* amorphous InGaZnO4 of low density (4.75 g/cm³), O atom (bonded to 2 In and 1 Ga; 3.82 Å from the defect) at interstitial H (charge +1; as a hydroxyl; nearest metals Zn at 2.4 Å, In at 2.5 Å, Zn at 2.8 Å, Zn at 2.9 Å and Ga at 3.2 Å): LAK on r2SCAN geometries (remark: such values missed their lab check; a learned potential made the glass; includes a lasting rearrangement of the glass) C_Q (e²qQ/h) of ¹⁷O 4.99 MHz